Relaxed structures from a DFT study of an O vacancy near the interface of amorphous SiO2 on β-Ga2O3(-201)

They can include metastable forms and reference structures, such as a clean host or a free molecule. Learned potentials proposed many of the starting structures, and made any amorphous part.

A reaction's end (Ga60H2O156Si33), relaxed in r2SCAN:
251
Lattice="10.5862 0 0 0.3246 10.5813 0 0 0 27.0751" pbc="T T T"
Ga 4.096 6.832 0.3
Ga 7.99 0.599 0.372
Ga 10.255 2.9 0.644
Ga 1.757 4.766 0.698
O 9.777 1.116 0.844
O 3.508 5.166 0.856
O 5.817 7.175 0.905
O 8.044 9.399 0.89
O 1.413 3.037 1.14
O 8.977 6.562 1.059
O 2.068 0.347 1.225
Ga 6.372 8.841 1.322
O 10.767 8.904 1.263
O 6.933 1.641 1.413
O 3.026 8.003 1.375
O 4.107 2.379 1.482
O 6.286 4.477 1.465
O 5.128 10.112 1.521
O 9.058 3.871 1.571
O 0.826 5.982 1.693
Ga 4.551 4.087 2.224
Ga 0.142 0.081 2.283
Ga 5.31 1.211 2.344
Ga 7.434 3.237 2.308
Ga 6.572 6.107 2.335
Ga 9.032 8.451 2.26
Ga 2.467 2.091 2.414
Ga 1.476 7.549 2.432
Ga 3.519 9.608 2.416
Ga 9.684 5.463 2.544
O 7.196 7.995 2.975
O 0.782 1.516 3.328
O 1.703 9.311 3.333
O 9.516 10.047 3.263
O 2.974 3.672 3.413
O 5.071 5.674 3.395
O 10.034 7.284 3.42
O 3.481 0.738 3.465
O 5.774 2.868 3.461
O 7.944 5.309 3.453
O 6.356 0.093 3.642
O 8.522 2.271 3.655
O 10.706 4.374 3.736
O 4.531 8.534 3.675
O 2.311 6.531 3.79
Ga 8.026 0.596 4.174
Ga 10.217 2.676 4.206
Ga 1.833 4.814 4.235
Ga 4.036 6.869 4.267
Ga 6.19 9.035 4.263
Ga 1.523 9.412 5.228
Ga 3.392 0.924 5.308
Ga 5.574 3.067 5.268
Ga 7.753 5.21 5.296
Ga 9.915 7.311 5.286
O 5.074 1.395 5.883
O 7.263 3.538 5.873
O 9.442 5.639 5.895
O 1.008 7.76 5.857
O 3.197 9.827 5.855
O 0.029 0.023 6.015
O 6.558 6.405 6.014
O 8.701 8.498 5.993
O 7.871 0.701 6.054
O 2.228 2.127 6.08
O 10.066 2.797 6.076
O 4.414 4.244 6.075
O 1.654 4.904 6.097
O 3.829 7.022 6.107
O 5.998 9.151 6.087
Ga 9.369 10.022 7.043
Ga 6.078 0.341 7.12
Ga 0.669 1.545 7.088
Ga 8.279 2.441 7.082
Ga 2.863 3.66 7.105
Ga 10.479 4.532 7.105
Ga 5.03 5.777 7.095
Ga 2.057 6.655 7.08
Ga 7.18 7.903 7.104
Ga 4.212 8.783 7.123
O 9.473 1.2 8.099
O 3.249 5.404 8.107
O 0.516 6.061 8.136
O 5.426 7.526 8.094
O 2.661 8.181 8.117
O 7.594 9.659 8.083
O 4.838 10.337 8.122
O 6.751 1.857 8.177
O 1.066 3.298 8.151
O 8.929 3.93 8.178
O 1.672 0.467 8.326
O 6.075 4.706 8.314
O 8.222 6.791 8.296
O 10.385 8.928 8.255
O 3.882 2.603 8.36
Ga 9.912 7.254 8.84
Ga 3.35 0.934 8.945
Ga 5.561 3.052 8.942
Ga 7.752 5.124 8.924
Ga 1.486 9.368 8.867
Ga 7.409 9.792 9.949
Ga 9.328 1.316 9.951
Ga 0.873 3.427 10.021
Ga 3.077 5.533 9.954
Ga 5.25 7.617 9.958
O 6.962 8.069 10.403
O 9.127 10.222 10.41
O 4.778 5.922 10.467
O 0.405 1.75 10.573
O 2.565 3.881 10.567
O 9.777 7.279 10.693
O 4.147 8.868 10.665
O 1.286 9.406 10.704
O 5.959 0.341 10.837
O 3.167 1.131 10.774
O 5.521 3.185 10.806
O 7.601 5.157 10.794
O 1.975 6.76 10.762
O 10.294 4.556 10.946
O 8.298 2.269 11.279
Ga 7.936 7.013 11.623
Ga 10.188 9.146 11.623
Ga 0.45 6.155 11.706
Ga 5.722 4.884 11.815
Ga 2.65 8.334 11.756
Ga 1.46 0.68 11.899
Ga 6.462 1.852 11.925
Ga 3.487 2.817 11.891
Ga 4.643 10.363 11.871
Ga 8.711 4.116 12.053
O 8.604 8.633 12.458
O 10.36 0.148 12.65
O 6.301 6.481 12.595
O 4.721 1.559 12.733
O 2.926 9.987 12.668
O 4.17 4.359 12.831
O 1.931 2.288 12.898
O 0.623 7.829 12.85
Ga 9.115 1.375 13.037
O 1.401 5.128 13
O 8.888 5.897 12.965
O 3.616 7.257 13.004
O 6.866 3.624 13.146
O 5.653 9.382 13.181
O 7.449 0.725 13.367
O 9.684 3.076 13.371
Ga 7.439 9.485 13.539
Ga 3.078 5.648 13.592
Ga 0.848 3.512 13.746
Ga 5.348 7.631 13.729
H 4.952 1.792 13.775
Si 8.27 6.48 14.452
Si 0.446 7.838 14.493
O 7.308 7.824 14.506
O 5.495 2.263 14.843
Si 6.63 3.706 14.904
O 0.773 9.348 14.962
O 7.505 5.206 15.104
O 1.583 6.844 15.068
O 9.664 7.147 15.052
O 4.791 7.32 15.427
H 5.689 1.575 15.49
O 0.815 4.144 15.465
O 9.36 0.557 15.594
O 3.203 5.208 15.554
O 7.752 2.714 15.664
Si 1.562 5.471 15.952
Si 0.564 10.508 16.073
O 1.287 1.176 16.237
Si 4.402 4.204 16.3
Si 8.21 1.386 16.432
O 3.331 2.941 16.437
Si 4.892 8.135 16.769
O 3.959 9.489 16.83
O 6.934 0.45 16.87
O 6.435 8.59 17.089
Si 2.215 2.109 17.252
O 1.037 5.9 17.393
O 0.568 9.669 17.443
O 8.998 1.737 17.788
O 4.56 4.723 17.871
Si 6.819 9.876 17.979
O 4.337 7.292 18.053
O 3.118 1.171 18.196
O 8.177 4.195 18.205
O 1.316 2.984 18.298
Si 3.876 10.222 18.288
O 9.241 6.466 18.737
Si 4.953 6.005 18.8
O 6.563 6.22 18.81
Si 0.278 6.301 18.769
O 5.44 10.223 18.811
Si 8.519 2.784 18.905
Si 1.069 9.28 18.931
O 8.067 9.587 18.982
Si 7.974 5.524 19.113
O 2.65 9.557 19.142
O 0.863 7.713 19.243
O 7.127 2.261 19.569
Si 0.7 3.484 19.723
O 0.647 5.104 19.779
O 9.78 2.905 19.906
O 10.615 10.13 19.855
O 4.382 5.947 20.32
Si 9.057 9.84 20.253
O 7.937 5.027 20.655
O 1.519 3.046 21.025
O 8.144 0.49 21.096
Si 6.985 1.6 21.052
O 5.527 0.938 21.277
O 9.134 8.593 21.291
O 3.35 10.338 21.739
Si 4.436 5.628 21.925
Si 7.34 4.39 22.024
O 7.375 2.77 22.093
Si 4.193 0.846 22.191
O 5.774 4.755 22.175
O 3.604 2.328 22.285
Si 2.388 3.367 22.345
O 3.071 4.831 22.319
O 0.913 8.833 22.537
Si 9.849 8.698 22.752
Si 2.194 9.822 22.822
O 4.542 6.91 22.921
O 8.307 4.954 23.18
O 1.214 0.623 23.312
O 9.3 10.049 23.482
O 9.339 7.392 23.568
O 4.652 0.477 23.695
O 1.471 3.143 23.698
O 3.091 9.22 24.022
Si 8.293 6.262 24.128
O 6.752 6.668 24.246
Si 0.935 1.77 24.39
Si 5.231 7.179 24.398
O 9.943 1.635 24.746
O 5.523 8.748 24.749
Si 4.43 9.905 24.667
Si 9.013 0.273 24.884
O 8.734 5.846 25.609
O 4.287 6.626 25.576
O 7.69 0.748 25.652
O 1.677 1.479 25.821
O 9.928 9.71 25.897
O 4.084 10.526 26.123
O 0.262 7.245 26.316
O 1.807 9.415 26.319
Si 2.26 0.21 26.666
O 10.711 4.643 26.71
Si 0.383 8.802 26.686
Si 9.805 6.062 26.772

A reaction's end (Ga60H2O156Si33), relaxed in r2SCAN:
251
Lattice="10.5862 0 0 0.3246 10.5813 0 0 0 27.0751" pbc="T T T"
Ga 4.105 6.847 0.31
Ga 8.005 0.597 0.378
Ga 10.274 2.89 0.642
Ga 1.768 4.768 0.691
O 9.794 1.107 0.848
O 3.521 5.172 0.847
O 5.832 7.179 0.909
O 8.059 9.399 0.904
O 1.437 3.032 1.124
O 8.973 6.531 1.051
O 2.079 0.33 1.231
Ga 6.386 8.844 1.332
O 10.768 8.885 1.273
O 6.953 1.641 1.421
O 3.044 8.006 1.395
O 4.128 2.381 1.483
O 6.304 4.475 1.463
O 5.146 10.117 1.533
O 9.081 3.856 1.581
O 0.845 5.979 1.698
Ga 4.566 4.093 2.218
Ga 0.164 0.08 2.286
Ga 5.328 1.216 2.35
Ga 7.453 3.238 2.313
Ga 6.595 6.106 2.329
Ga 9.044 8.463 2.281
Ga 2.485 2.096 2.41
Ga 1.486 7.55 2.436
Ga 3.535 9.612 2.426
Ga 9.702 5.46 2.537
O 7.213 7.998 2.985
O 0.802 1.524 3.324
O 1.718 9.317 3.339
O 9.539 10.054 3.277
O 2.991 3.68 3.405
O 5.09 5.679 3.39
O 10.048 7.285 3.421
O 3.5 0.747 3.469
O 5.793 2.874 3.465
O 7.962 5.308 3.453
O 6.377 0.1 3.652
O 8.54 2.277 3.666
O 0.138 4.38 3.739
O 4.55 8.542 3.686
O 2.329 6.539 3.796
Ga 8.046 0.603 4.184
Ga 10.238 2.681 4.205
Ga 1.852 4.82 4.232
Ga 4.056 6.873 4.266
Ga 6.209 9.041 4.27
Ga 1.553 9.422 5.234
Ga 3.423 0.938 5.311
Ga 5.604 3.077 5.272
Ga 7.779 5.217 5.295
Ga 9.942 7.321 5.289
O 5.104 1.406 5.892
O 7.291 3.547 5.881
O 9.466 5.65 5.896
O 1.034 7.771 5.859
O 3.227 9.842 5.861
O 0.067 0.036 6.026
O 6.591 6.414 6.024
O 8.735 8.512 6.003
O 7.902 0.712 6.066
O 2.266 2.14 6.086
O 10.097 2.805 6.076
O 4.446 4.255 6.079
O 1.684 4.914 6.095
O 3.86 7.032 6.107
O 6.027 9.165 6.095
Ga 6.11 0.355 7.128
Ga 0.709 1.558 7.093
Ga 8.315 2.452 7.085
Ga 2.898 3.675 7.112
Ga 10.513 4.543 7.095
Ga 5.059 5.788 7.1
Ga 2.089 6.668 7.078
Ga 7.213 7.917 7.109
Ga 4.245 8.8 7.122
Ga 9.406 10.036 7.052
O 9.516 1.214 8.102
O 1.1 3.31 8.143
O 3.28 5.419 8.107
O 0.545 6.073 8.126
O 5.459 7.543 8.091
O 2.695 8.198 8.112
O 7.623 9.676 8.093
O 4.873 10.352 8.142
O 6.789 1.866 8.193
O 8.965 3.943 8.176
O 1.719 0.49 8.347
O 6.108 4.713 8.323
O 8.256 6.816 8.309
O 10.426 8.948 8.265
O 3.925 2.621 8.375
Ga 9.956 7.271 8.844
Ga 7.789 5.141 8.912
Ga 1.531 9.385 8.877
Ga 3.392 0.958 8.973
Ga 5.604 3.06 8.964
Ga 5.269 7.65 9.947
Ga 9.379 1.33 9.951
Ga 0.906 3.451 10.006
Ga 3.101 5.565 9.958
Ga 7.428 9.828 9.955
O 4.815 5.949 10.438
O 6.975 8.11 10.417
O 9.146 10.249 10.414
O 2.597 3.903 10.545
O 0.453 1.775 10.58
O 1.986 6.802 10.717
O 9.815 7.312 10.695
O 4.153 8.886 10.66
O 1.323 9.451 10.71
O 3.25 1.181 10.819
O 5.575 3.181 10.842
O 7.639 5.182 10.785
O 5.969 0.371 10.867
O 10.333 4.596 10.908
O 8.335 2.291 11.257
Ga 7.978 7.042 11.604
Ga 10.223 9.171 11.613
Ga 0.505 6.177 11.718
Ga 5.735 4.93 11.788
Ga 2.657 8.333 11.784
Ga 1.489 0.713 11.931
Ga 6.518 1.865 11.939
Ga 3.486 2.885 11.914
Ga 4.661 10.352 11.85
Ga 8.782 4.143 11.997
O 8.638 8.663 12.46
O 10.379 0.179 12.642
O 6.36 6.487 12.602
O 2.964 10.013 12.676
O 4.209 4.399 12.774
O 0.711 7.885 12.827
O 4.776 1.609 12.852
O 1.959 2.325 12.928
O 8.973 5.964 12.939
Ga 9.142 1.408 13.029
O 1.462 5.163 12.982
O 3.646 7.226 12.969
O 7 3.673 13.15
O 5.675 9.398 13.17
O 7.462 0.755 13.337
O 9.721 3.107 13.33
Ga 7.461 9.507 13.538
Ga 3.153 5.633 13.728
Ga 5.356 7.637 13.699
H 4.724 1.615 13.816
Ga 0.874 3.583 13.776
Si 8.402 6.603 14.413
Si 0.549 7.926 14.477
O 7.331 7.851 14.503
Si 7.006 3.878 14.82
O 0.879 9.443 14.902
O 9.721 7.335 15.015
O 7.807 5.269 15.143
O 1.599 6.93 15.129
O 0.622 4.252 15.444
O 4.782 7.278 15.371
O 7.691 2.549 15.48
O 5.513 3.962 15.45
O 3.085 5.11 15.496
O 9.267 0.431 15.571
Si 1.562 5.48 15.929
Si 0.493 10.471 16.075
O 1.13 1.182 16.279
Si 8.107 1.271 16.376
O 3.18 2.834 16.44
Si 4.816 8.036 16.748
O 6.876 0.313 16.829
Si 4.644 3.499 16.779
O 3.887 9.397 16.825
O 6.35 8.481 17.128
Si 2.082 2.037 17.308
H 5.435 2.393 17.327
O 1.018 5.879 17.395
O 0.503 9.575 17.408
O 8.877 1.722 17.709
O 4.526 4.562 18.014
O 4.225 7.147 17.981
Si 6.738 9.792 17.975
O 2.975 1.067 18.227
O 8.006 4.138 18.16
Si 3.792 10.129 18.281
O 1.235 2.943 18.352
O 9.15 6.391 18.643
Si 0.193 6.251 18.724
Si 4.868 5.93 18.81
O 6.472 6.194 18.816
O 5.356 10.167 18.797
Si 8.393 2.735 18.856
Si 0.986 9.207 18.912
O 7.981 9.54 18.998
Si 7.881 5.48 19.072
O 2.575 9.436 19.129
O 0.722 7.664 19.262
O 7.035 2.18 19.554
Si 0.57 3.46 19.744
O 0.515 5.072 19.773
O 10.545 10.101 19.813
O 9.652 2.863 19.856
Si 8.998 9.803 20.245
O 4.297 5.954 20.331
O 7.884 4.984 20.617
O 8.11 0.459 21.1
Si 6.934 1.549 21.051
O 1.341 3.051 21.084
O 5.494 0.857 21.302
O 9.089 8.565 21.293
O 3.308 10.278 21.721
Si 4.378 5.605 21.922
Si 7.286 4.362 21.993
O 3.53 2.304 22.123
O 7.314 2.742 22.07
O 5.722 4.734 22.148
Si 4.122 0.821 22.158
Si 2.324 3.341 22.326
O 3.018 4.8 22.318
O 0.872 8.795 22.529
Si 9.81 8.668 22.748
Si 2.153 9.78 22.811
O 4.498 6.878 22.924
O 8.252 4.934 23.148
O 1.18 0.59 23.292
O 9.276 10.021 23.491
O 9.3 7.363 23.567
O 4.505 0.545 23.706
O 1.494 3.095 23.728
O 3.045 9.194 24.024
Si 8.258 6.227 24.117
O 6.721 6.642 24.265
Si 0.935 1.723 24.393
Si 5.211 7.191 24.375
O 5.523 8.778 24.619
Si 4.388 9.898 24.64
O 9.941 1.608 24.756
Si 9.004 0.251 24.887
O 8.721 5.793 25.589
O 4.274 6.702 25.585
O 7.687 0.732 25.661
O 1.684 1.416 25.815
O 9.926 9.697 25.907
O 4.086 10.447 26.136
O 0.232 7.224 26.308
O 1.803 9.366 26.342
Si 2.264 0.158 26.673
O 10.715 4.629 26.711
Si 0.368 8.775 26.693
Si 9.784 6.033 26.756

A reaction's end (Ga60H2O156Si33), relaxed in r2SCAN:
251
Lattice="10.5862 0 0 0.3246 10.5813 0 0 0 27.0751" pbc="T T T"
Ga 4.108 6.862 0.268
Ga 8.008 0.599 0.4
Ga 10.273 2.883 0.659
Ga 1.76 4.772 0.676
O 3.52 5.18 0.789
O 9.8 1.097 0.859
O 5.835 7.184 0.882
O 8.064 9.395 0.904
O 1.447 3.025 1.093
O 8.951 6.518 1.066
O 2.102 0.295 1.231
Ga 6.385 8.845 1.331
O 10.762 8.87 1.278
O 6.955 1.647 1.431
O 3.063 7.996 1.406
O 4.134 2.385 1.478
O 6.306 4.476 1.454
O 5.152 10.122 1.539
O 9.082 3.852 1.593
O 0.845 5.977 1.698
Ga 4.565 4.104 2.2
Ga 0.168 0.07 2.297
Ga 7.451 3.245 2.331
Ga 6.598 6.109 2.314
Ga 9.041 8.461 2.291
Ga 5.331 1.222 2.361
Ga 2.49 2.101 2.399
Ga 1.497 7.546 2.434
Ga 3.543 9.612 2.438
Ga 9.701 5.459 2.55
O 7.208 7.996 2.98
O 0.808 1.53 3.31
O 1.718 9.317 3.344
O 9.54 10.05 3.284
O 2.986 3.697 3.379
O 5.083 5.691 3.366
O 10.042 7.28 3.427
O 3.504 0.758 3.469
O 5.795 2.882 3.468
O 7.954 5.3 3.454
O 6.385 0.099 3.655
O 8.548 2.273 3.672
O 0.143 4.377 3.742
O 4.554 8.548 3.696
O 2.329 6.544 3.803
Ga 8.052 0.603 4.197
Ga 10.245 2.678 4.214
Ga 1.855 4.824 4.234
Ga 4.06 6.875 4.268
Ga 6.214 9.044 4.276
Ga 1.554 9.433 5.244
Ga 3.423 0.948 5.314
Ga 5.611 3.084 5.278
Ga 7.783 5.224 5.301
Ga 9.944 7.334 5.296
O 5.107 1.411 5.886
O 7.297 3.553 5.884
O 9.472 5.66 5.893
O 1.038 7.781 5.865
O 3.232 9.851 5.862
O 0.069 0.05 6.034
O 6.597 6.425 6.026
O 8.742 8.527 6.013
O 7.907 0.721 6.074
O 2.262 2.151 6.083
O 10.102 2.814 6.082
O 4.449 4.268 6.072
O 1.69 4.924 6.097
O 3.867 7.044 6.109
O 6.037 9.173 6.099
Ga 6.117 0.365 7.129
Ga 0.705 1.572 7.11
Ga 8.32 2.463 7.102
Ga 2.902 3.684 7.11
Ga 10.517 4.555 7.098
Ga 5.067 5.798 7.104
Ga 2.096 6.68 7.083
Ga 7.22 7.93 7.117
Ga 4.251 8.808 7.127
Ga 9.409 10.057 7.073
O 9.519 1.233 8.127
O 1.105 3.323 8.148
O 3.291 5.434 8.107
O 0.553 6.085 8.132
O 5.468 7.554 8.099
O 2.698 8.212 8.12
O 7.634 9.691 8.106
O 4.883 10.358 8.137
O 6.78 1.878 8.182
O 8.97 3.967 8.168
O 1.727 0.501 8.349
O 6.111 4.723 8.328
O 8.263 6.828 8.312
O 10.433 8.962 8.272
O 3.928 2.629 8.361
Ga 9.961 7.285 8.841
Ga 7.792 5.152 8.918
Ga 1.533 9.403 8.883
Ga 3.406 0.964 8.961
Ga 5.604 3.069 8.966
Ga 9.356 1.387 10
Ga 0.921 3.459 10.015
Ga 3.123 5.584 9.956
Ga 5.297 7.669 9.96
Ga 7.457 9.85 9.972
O 7.002 8.131 10.433
O 9.174 10.279 10.436
O 2.612 3.924 10.541
O 4.83 5.974 10.464
O 0.465 1.783 10.589
O 2.009 6.819 10.732
O 9.837 7.335 10.695
O 4.186 8.919 10.663
O 1.332 9.474 10.724
O 3.282 1.183 10.803
O 5.51 3.189 10.837
O 7.645 5.224 10.784
O 6.01 0.385 10.904
O 10.341 4.585 10.942
O 8.237 2.429 11.083
Ga 8.009 7.046 11.608
Ga 10.241 9.22 11.641
Ga 0.487 6.203 11.699
Ga 3.585 2.879 11.845
Ga 5.794 4.933 11.793
Ga 2.679 8.381 11.761
Ga 1.509 0.742 11.919
Ga 4.698 10.389 11.875
Ga 6.586 1.903 11.954
Ga 8.752 4.086 11.995
O 8.678 8.668 12.471
O 6.389 6.513 12.61
O 10.426 0.187 12.71
O 2.986 10.046 12.676
O 4.236 4.416 12.766
O 4.83 1.633 12.862
O 2.028 2.34 12.889
O 1.478 5.18 12.939
O 9.012 5.967 12.94
O 0.76 7.883 12.869
O 3.675 7.302 12.969
O 6.979 3.72 13.115
O 5.693 9.411 13.203
O 7.512 0.755 13.349
O 9.73 3.033 13.316
Ga 9.244 1.289 13.497
Ga 7.481 9.511 13.525
Ga 0.882 3.571 13.638
Ga 3.156 5.683 13.559
Ga 5.404 7.645 13.7
H 4.776 1.742 13.833
Si 8.453 6.596 14.425
Si 0.636 7.852 14.516
O 7.412 7.878 14.523
Si 6.759 4.019 14.871
O 0.893 9.387 15.002
O 7.81 5.295 15.149
O 1.726 6.802 15.106
O 9.814 7.254 15.054
O 0.71 4.2 15.333
O 3.273 5.029 15.395
O 4.838 7.201 15.357
O 9.284 0.599 15.477
O 7.554 2.627 15.485
O 4.625 2.369 15.709
Si 1.648 5.342 15.934
Si 0.478 10.507 16.084
H 4.196 1.663 16.219
O 1.099 1.225 16.331
Si 4.275 3.907 16.267
Si 8.026 1.37 16.351
Si 4.838 7.974 16.726
O 6.887 0.304 16.802
O 3.876 9.311 16.764
O 2.703 3.441 16.935
O 6.352 8.464 17.107
Si 1.966 2.116 17.435
O 1.057 5.808 17.352
O 0.302 9.659 17.429
O 8.823 1.765 17.692
O 4.822 4.535 17.711
O 3.205 1.147 17.832
O 4.232 7.064 17.94
Si 6.736 9.78 17.944
Si 3.798 10.173 18.14
O 7.987 4.167 18.186
O 1.088 2.505 18.723
Si 4.948 5.83 18.701
Si 0.249 6.215 18.69
O 9.208 6.391 18.663
O 5.333 10.165 18.732
O 6.515 6.247 18.825
Si 8.299 2.743 18.863
Si 0.927 9.244 18.874
O 7.954 9.513 18.985
O 2.491 9.676 18.989
Si 7.91 5.511 19.094
O 0.829 7.655 19.146
O 6.929 2.158 19.513
O 0.541 4.987 19.696
Si 0.422 3.387 19.907
O 10.5 10.038 19.866
O 9.474 2.88 19.956
O 4.321 5.728 20.211
Si 8.936 9.771 20.259
O 7.878 5.035 20.645
Si 6.863 1.538 21.026
O 8.035 0.442 21.074
O 5.427 0.845 21.302
O 1.061 3.134 21.344
O 9.008 8.543 21.317
O 3.243 10.233 21.682
Si 4.373 5.537 21.846
O 3.395 2.278 21.948
O 7.294 2.727 22.027
Si 7.281 4.348 21.994
Si 4.024 0.816 22.109
O 5.71 4.686 22.152
O 3.003 4.775 22.295
Si 2.268 3.34 22.385
O 0.81 8.785 22.516
O 4.484 6.848 22.811
Si 9.753 8.659 22.765
Si 2.091 9.768 22.793
O 8.235 4.897 23.171
O 1.148 0.597 23.263
O 9.241 10.022 23.502
O 9.269 7.345 23.581
O 4.34 0.613 23.686
O 1.603 3.063 23.859
O 2.979 9.18 24.004
Si 8.223 6.207 24.123
O 6.686 6.636 24.216
Si 5.183 7.209 24.268
Si 0.958 1.683 24.429
O 5.5 8.811 24.395
Si 4.34 9.891 24.578
O 9.957 1.606 24.772
Si 9.011 0.253 24.9
O 4.267 6.791 25.524
O 8.661 5.787 25.607
O 7.697 0.729 25.68
O 1.7 1.309 25.826
O 9.967 9.703 25.897
O 4.106 10.345 26.118
O 10.77 7.206 26.303
O 1.828 9.274 26.37
Si 2.291 0.067 26.686
O 10.686 4.624 26.713
Si 0.363 8.748 26.701
Si 9.743 6.016 26.763
